Formula; Space group; System; Functional; Remark; Result
Nb3TaO8; C222; -1% biaxial strain in the (100) plane; DFT-r2SCAN; -; "strain energy 2.097 meV atom⁻¹; mean in-plane stress σ∥ (positive = tensile) -2.576 GPa"
LuCu4Al8; I4/mmm; -0.5% biaxial strain in the (001) plane; PET-MAD-S 1.6 (machine-learned potential); -; "strain energy 0.489 meV atom⁻¹; mean in-plane stress σ∥ (positive = tensile) -1.075 GPa"
AgInI2; I4/mcm; +2% biaxial strain in the (110) plane; DFT-PBEsol; -; "strain energy 2.985 meV atom⁻¹; mean in-plane stress σ∥ (positive = tensile) 0.748 GPa"
ZnSiN2; P2_1/c; -1.5% biaxial strain in the (001) plane, other dimensions held; DFT-PBE; -; "strain energy 6.948 meV atom⁻¹; mean in-plane stress σ∥ (positive = tensile) -6.188 GPa"
RuCo2NiSi8; R3m; -3% uniaxial strain along [1-100]; MACE-MPA-0 (machine-learned potential); -; "strain energy 3.964 meV atom⁻¹; uniaxial stress (tension positive) -3.193 GPa"
TaWS4; -; sheet, -1.5% uniaxial strain in its plane, at right angles to a shortest lattice vector; MACE-MPA-0 (machine-learned potential); -; "strain energy 2.372 meV atom⁻¹; σ2D (uniaxial, tensile positive) -1.633 N/m"
Al3InN4; I4/mmm; -1.2% uniaxial strain along [001]; DFT-r2SCAN; -; "strain energy 1.523 meV atom⁻¹; uniaxial stress (tension positive) -4.226 GPa"
SrCaNi5Zn5; Cmm2; -1.5% uniaxial strain along [100]; MACE-MPA-0 (machine-learned potential); -; "strain energy 1.015 meV atom⁻¹; uniaxial stress (tension positive) -1.370 GPa"
TiTaNi2Al4; Pmm2; +0.75% shear strain between [001] and [010]; EAM (force field); doubtful: it relaxed to a cell whose proportions differ from the given one's by over 8%; "strain energy 0.022 meV atom⁻¹; τ_shear 0.048 GPa"
Ba2TaIrO6; P4/mmm; +4.5% biaxial strain in the (001) plane; DFT-r2SCAN; -; "strain energy 60.46 meV atom⁻¹; mean in-plane stress σ∥ (positive = tensile) 14.63 GPa"
Li2TaNbO6; C2; +3% uniaxial strain along [001], other dimensions held; DFT-PBEsol; -; "strain energy 2.791 meV atom⁻¹; uniaxial stress (tension positive) 2.849 GPa"
KAlMo2O8; P-3m1; -1.2% biaxial strain in the (0001) plane; DFT-PBE; -; "strain energy 2.705 meV atom⁻¹; mean in-plane stress σ∥ (positive = tensile) -2.012 GPa"
Cd2ZnTe3; Cmc2_1; -1% biaxial strain in the (010) plane; bond-order (force field); -; "strain energy 1.533 meV atom⁻¹; mean in-plane stress σ∥ (positive = tensile) -0.775 GPa"
orthorhombic tridymite (SiO2); C2221; -3% uniaxial strain along [010]; non-SCC DFTB (tight binding); -; "strain energy 2.406 meV atom⁻¹; uniaxial stress (tension positive) -1.596 GPa"
Mo2S3Se; P-3m1; +3% biaxial strain in the (0001) plane; MACE-MPA-0+D3(BJ) (machine-learned potential); -; "strain energy 30.37 meV atom⁻¹; mean in-plane stress σ∥ (positive = tensile) 8.153 GPa"
Na2HCl; R-3m; +3% biaxial strain in the (0001) plane, other dimensions held; PET-MAD-S 1.6 (machine-learned potential); -; "strain energy 5.681 meV atom⁻¹; mean in-plane stress σ∥ (positive = tensile) 1.534 GPa"
Pb3S2Se; I4/mmm; -0.5% biaxial strain in the (001) plane; DFT-PBEsol; -; "strain energy 0.709 meV atom⁻¹; mean in-plane stress σ∥ (positive = tensile) -0.805 GPa"
CaI2; Pnnm; -0.8% uniaxial strain along [010]; DFT (LDA); -; "strain energy 0.141 meV atom⁻¹; uniaxial stress (tension positive) -0.147 GPa"
4H-SiC; -; +0.8% uniaxial strain along [1-100]; DFT-PBEsol; -; "strain energy 0.960 meV atom⁻¹; uniaxial stress (tension positive) 3.699 GPa"
Ga4AlPAs4; R3m; +2% biaxial strain in the (0001) plane, other dimensions held; SevenNet-0+D3(BJ) (machine-learned potential); -; "strain energy 8.642 meV atom⁻¹; mean in-plane stress σ∥ (positive = tensile) 2.985 GPa"
Ga2TeSe; P3m1; +0.8% biaxial strain in the (0001) plane; DFT (LDA); -; "strain energy 0.939 meV atom⁻¹; mean in-plane stress σ∥ (positive = tensile) 0.772 GPa"
ZnSnO3; R3c; +2% biaxial strain in the (0001) plane; PBE+D3(BJ); -; "strain energy 9.060 meV atom⁻¹; mean in-plane stress σ∥ (positive = tensile) 6.215 GPa"
PbSb2O6; P-31m; +2.4% biaxial strain in the (10-10) plane; PET-OMat-S (machine-learned potential); -; "strain energy 8.023 meV atom⁻¹; mean in-plane stress σ∥ (positive = tensile) 3.442 GPa"
Fe2Pt3Pd3; P4mm; +1.6% biaxial strain in the (001) plane; EAM (force field); -; "strain energy 4.558 meV atom⁻¹; mean in-plane stress σ∥ (positive = tensile) 3.191 GPa"
Ge2Sb2SeTe4; Cm; -0.8% biaxial strain in the (001) plane; MACE-MPA-0 (machine-learned potential); -; "strain energy 0.838 meV atom⁻¹; mean in-plane stress σ∥ (positive = tensile) -0.541 GPa"
μ-Nb7Ni6; -; +2% biaxial strain in the (0001) plane; CHGNet 0.3.0 (machine-learned potential); -; "strain energy 5.469 meV atom⁻¹; mean in-plane stress σ∥ (positive = tensile) 3.298 GPa"
antiperovskite Ti3AlN; -; -0.75% biaxial strain in the (001) plane; DFT-PBE; -; "strain energy 0.561 meV atom⁻¹; mean in-plane stress σ∥ (positive = tensile) -1.032 GPa"
Cd2STe; P3m1; -0.75% biaxial strain in the (0001) plane; PET-OMAD-S (machine-learned potential); -; "strain energy 0.824 meV atom⁻¹; mean in-plane stress σ∥ (positive = tensile) -0.604 GPa"
Ba2SrTi3O9; Amm2; +1.6% biaxial strain in the (001) plane; PET-OMAD-S (machine-learned potential); -; "strain energy 6.458 meV atom⁻¹; mean in-plane stress σ∥ (positive = tensile) 5.049 GPa"
BaSrRu2O6; Amm2; -0.5% uniaxial strain along [001]; MACE-MPA-0 (machine-learned potential); -; "strain energy 0.143 meV atom⁻¹; uniaxial stress (tension positive) -0.705 GPa"
Na2O; Fm-3m; +3% shear strain between [001] and [110]; MACE-MPA-0 (machine-learned potential); -; "strain energy 0.826 meV atom⁻¹; τ_shear 0.606 GPa"
Ti2Si3C5; P3m1; -1% uniaxial strain along [0001]; DFT (LDA); -; "strain energy 1.103 meV atom⁻¹; uniaxial stress (tension positive) -3.178 GPa"